First-principles data

When the band of the skeletal bend at N bonded to two C and Hf (mixed with the Hf-N stretch of N bonded to two C and Hf; the higher in wavenumber of 2 such; one mode per cell) at the reacting site after the step O-H* + Hf(NEtMe)4 → O-Hf(NEtMe)3* + HNEtMe on hydroxylated α-cristobalite SiO2(101) (single silanols, 4.9 OH/nm²) (slab model with a cell area of 1.6 nm²) is calculated with rev-vdW-DF2 (remark: not checked against measurements; the product may have lower forms), the IR intensity per cell from the dynamic dipole normal to the surface is 0.2 km/mol.
When Al(CH3)2 adsorbed on Mo(110) is calculated with rev-vdW-DF2 (remark: this method missed its lab check; some starts fell apart, so it may be short-lived), the formation energy relative to Al(s), CH4(g) and H2(g) is -0.16 eV.
When the fragmentation of adsorbed SiHCH3 into CH3 and SiH adspecies on Si-terminated t-MoSi2(112) is calculated with harmonic transition-state theory on optB88-vdW//rev-vdW-DF2 (remark: the same calculation in rev-vdW-DF2 missed its lab check on barriers), the log10(kf/s⁻¹) at 200 °C is 0.4, the log10(kf/s⁻¹) at 300 °C is 2.5 and the log10(kf/s⁻¹) at 400 °C is 4.0.
When tetragonal (P42/nmc) Hf0.5Zr0.5O2 co-doped with 6.25 at.% Ga and 6.25 at.% Ta (cation basis) (zero pressure, one Hf14Zr14Ga2Ta2O64 SQS) is calculated with r²SCAN (remark: not checked against measurements; the tetragonal cell has distorted in this method), the short lattice constant of the pseudocubic cell is 5.066 Å, the pseudocubic lattice parameter bpc, with apc ≤ bpc ≤ cpc is 5.095 Å and the largest pseudocubic lattice parameter is 5.264 Å.